Simulation summary

crystal; space group; functional; heat of formation [eV per atom]
VZrCN; P4/nmm; BEEF-vdW; -1.00